Simulation summary

HSE predicts that a vacancy of P in zinc-blende InP [F-43m] (net spin 1 μB at charge 0 and 0 μB at charge -1) (remark: one charge is never the lowest (negative U); such values missed their lab check) has an emission width at 0 K (hole capture at charge -1) of 0.15 eV.
HSE gives rhodium at an interstitial site in gallium nitride (total spin moment of 0 μB in the +3 charge state and 1 μB in the +2 charge state) (remark: such values missed their lab check) an emission width at 0 K (electron capture at charge +3) of 0.41 eV.
HISS predicts that Au on Si's site in beta-Si3N4 [P63/m] (net spin 1 μB at charge -2 and 0 μB at charge -3) (remark: such values missed their lab check) has an emission width at 0 K (electron capture at charge -2) of 0.41 eV and an emission width at 0 K (hole capture at charge -3) of 0.44 eV.
DD-r2SCAN predicts that a substitutional arsenic impurity at the oxygen site in monoclinic hafnium oxide [#14] (O site, CN = 3 (Hf), d_avg = 2.08 Å, M = 0 μB (q = +3), 1 μB (q = +2), metastable at q = +3) (remark: it has rearranged away from the named sites; one charge is never the lowest (negative U); such values missed their lab check) has an emission width at 0 K (electron capture at charge +3) of 0.45 eV.
HSE gives a gallium interstitial in β-gallium oxide [#12] (total spin moment of 0 μB in the +3 charge state and 1 μB in the +2 charge state) (remark: one charge is never the lowest (negative U); the host also self-traps holes; such values missed their lab check) an emission width at 0 K (hole capture at charge +2) of 0.62 eV.
r²SCAN predicts that a substitutional yttrium impurity at the aluminum site paired with an aluminum vacancy in aluminum nitride (total spin moment of 3 μB in the 0 charge state and 2 μB in the -1 charge state) (remark: the spin is unsure; such values missed their lab check) has an emission width at 0 K (electron capture at charge 0) of 0.43 eV and an emission width at 0 K (hole capture at charge -1) of 0.39 eV.
DD-r2SCAN predicts that Ti on Si's site next to a vacancy of C in 4H-SiC [P63mc] (on the hexagonal site of C and the quasi-cubic site of Si, net spin 0 μB at charge 0 and 1 μB at charge -1) (remark: the spin is unsure; a lower electronic state was found; such values missed their lab check) has an emission width at 0 K (electron capture at charge 0) of 0.39 eV and an emission width at 0 K (hole capture at charge -1) of 0.39 eV.
r²SCAN predicts that tungsten at an interstitial site in silicon (total spin moment of 1 μB in the +1 charge state and 0 μB in the 0 charge state) (remark: such values missed their lab check) has an emission width at 0 K (electron capture at charge +1) of 0.10 eV.
DD-r2SCAN gives W on Zr's site in monoclinic ZrO2 [P21/c] (net spin 1 μB at charge +1 and 2 μB at charge 0) (remark: such values missed their lab check) an emission width at 0 K (electron capture at charge +1) of 0.58 eV.
DD-r2SCAN predicts that an arsenic-on-gallium antisite in gallium arsenide (total spin moment of 0 μB in the +2 charge state and 1 μB in the +1 charge state) (remark: such values missed their lab check) has an emission width at 0 K (electron capture at charge +2) of 0.14 eV and an emission width at 0 K (hole capture at charge +1) of 0.13 eV.
r²SCAN gives Co on Hf's site in HfZrO4 [Pc] (net spin 4 μB at charge -1 and 3 μB at charge -2) (remark: the host also self-traps holes; such values missed their lab check) an emission width at 0 K (hole capture at charge -2) of 0.45 eV.
DD-r2SCAN gives Ga on Si's site next to interstitial H in alpha-quartz SiO2 [P3221] (net spin 1 μB at charge +1 and 0 μB at charge 0) (remark: such values missed their lab check) an emission width at 0 K (electron capture at charge +1) of 0.76 eV.
HSE predicts that Y on Ge's site in diamond-cubic Ge [Fd-3m] (net spin 0 μB at charge +1 and 1 μB at charge 0) (remark: it has rearranged away from the named sites; one charge is never the lowest (negative U); such values missed their lab check) has an emission width at 0 K (electron capture at charge +1) of 0.06 eV.
HSE predicts that a substitutional silver impurity at the gallium site in IGZO [#10] (ordered cations, spin moment of 0 μB in the 0 charge state and 1 μB in the -1 charge state) (remark: such values missed their lab check) has an emission width at 0 K (hole capture at charge -1) of 0.47 eV.
DD-r2SCAN predicts that interstitial Co in α-Al2O3 [R-3c] (net spin 0 μB at charge +3 and 1 μB at charge +2, in a metastable form at charge +2) (remark: a lower electronic state was found; such values missed their lab check) has an emission width at 0 K (electron capture at charge +3) of 0.92 eV and an emission width at 0 K (hole capture at charge +2) of 0.84 eV.